Simulation summary

formula	space group	system	functional	magnetic moment per atom [μ_B/atom]
TiMnTe4	P-3m1	at 0.5 GPa	r²SCAN+rVV10	0.52